Computed values

formula; space group; system; theory; remark; result
vacancy of B beside an adatom of H in free-standing monolayer h-BN; -; -; HSE06; such sites, shapes and spins missed their lab check; "shortest H–N bond length, charge state -2 1.04 angstrom; Bader charge of the H atom in charge state -2 0.55 e"
Al7BN8; Cm; interstitial H, an ordered alloy; DD-RSH-CAM; -; "d_min(H–N), q = +1 1.01 angstrom; d_min(H–Al), q = -1 1.87 angstrom"
orthorhombic N₅Ta₃; -; hydrogen interstitial (Hᵢ); DD-RSH-CAM; -; d_min(H–N), q = +1 1.03 angstrom
2H-AlN; -; hydrogen interstitial (Hᵢ); HSE06; -; d_min(H–N), q = +1 1.01 angstrom